Calculations on the gas-phase ion-pair formation e⁻ + Ir(C5Me5)(cod) → Ir(cod)⁺ + C5Me5⁻ + e⁻ (cod: 1,5-cyclooctadiene) with r2SCAN-D4//ωB97X-D3(BJ) (remark: not checked against measurements) yield a thermochemical reaction threshold ΔE(0 K) of 9.44 eV.